{"compound": "rutile MoO2", "space_group": "P4_2/mnm", "method": "r2SCAN+U", "magnetisation [T]": 0.67, "spin polarisation at Fermi level [%]": 100}
{"compound": "Zr3IBr7", "space_group": "P3m1", "method": "r2SCAN+rVV10", "magnetisation [T]": 0.070}
{"compound": "Ni2MgO4", "space_group": "I4_1/a", "method": "DFT-r2SCAN", "magnetisation [T]": 0.34}
{"compound": "NiFe5O8", "space_group": "R-3m", "method": "DFT-r2SCAN", "magnetisation [T]": 0.48, "spin polarisation at Fermi level [%]": -100}
{"compound": "alpha-Co", "space_group": "P6_3/mmc", "method": "DFT-r2SCAN", "magnetisation [T]": 1.92, "spin polarisation at Fermi level [%]": -68, "experimental value": "saturation magnetisation = 1.82 T (hcp)"}
{"compound": "Ni2CsF6", "space_group": "Fd-3m", "method": "DFT-r2SCAN", "magnetisation [T]": 0.27, "spin polarisation at Fermi level [%]": 100}
{"compound": "VO(OH)2", "space_group": "C2/c", "method": "r2SCAN+U+rVV10", "magnetisation [T]": 0.23}
{"compound": "ScYC", "space_group": "P2_1/m", "method": "r2SCAN+rVV10", "magnetisation [T]": 0.056, "spin polarisation at Fermi level [%]": -6}
{"compound": "PaLi2Br6", "space_group": "P-31m", "method": "r2SCAN+rVV10", "magnetisation [T]": 0.045}
{"compound": "CaVCl4", "space_group": "C2/m", "method": "r2SCAN+U+rVV10", "magnetisation [T]": 0.24}
{"compound": "V2P5O16", "space_group": "P2/c", "method": "DFT-r2SCAN", "magnetisation [T]": 0.11, "spin polarisation at Fermi level [%]": 100}
{"compound": "Al4Mo2Gd", "space_group": "I4/mmm", "method": "DFT-r2SCAN", "magnetisation [T]": 0.68, "spin polarisation at Fermi level [%]": 20}